Computed values

With r2SCAN+U, we obtain for Ir2MnO5 [P4_2/mnm, No. 136] a magnetic moment per atom of 0.4 μ_B/atom. With r2SCAN+rVV10, we obtain for Bi2MnSnS6 [Pnnm] a magnetic moment per atom of 0.0 μ_B/atom.